Calculated properties

compound  system  theory  remark  activation barrier from reactants adsorbed at infinite separation [eV]
reaction H₂* + Cl* → HCl* + H* on Rh(111) precovered with 4.0 Cl per nm²  supercell area of 1.01 nm²  r2SCAN+rVV10//rev-vdW-DF2  the same calculation in rev-vdW-DF2 missed its lab check on clean surfaces' barriers; a stray imaginary mode, so a lower structure may lie near; DFT didn't follow the whole path; the slab's lower magnetic state isn't used; the top lies below the separated reactants or products  0.65
the reaction dmpd* + O* → CH3C(CH2)CC(CH2)CH3* + OH* on Ru(10-11)  dmpd: 2,4-dimethylpentadienyl  RPBE//rev-vdW-DF2  -  1.43
the reaction MoF5* + BH2* → MoF4* + BH2F* on Mo(110)  -  RPBE//rev-vdW-DF2  the saddle is only one stage's, and another may be higher; DFT didn't follow the whole path  0.84